Simulation summary

In experiments on unstrained Rb3Sb (β, Fm-3m), the band gap is 1.0 eV. When Na3As-type trirubidium antimonide (biaxial ε<sub>∥</sub> = +1.2%, (0001) plane) is calculated with PBE0@PBE, the calculated min. direct gap is 1.368 eV.
When a sheet of SnGeSSe3 is calculated with DFT-HSE06, the calculated min. direct gap is 1.173 eV.